Ga9ZnMn2 in P1, No. 1, intermediate defect pair by DFT-PBEsol => minimum Zn–Zn separation 3.376 Å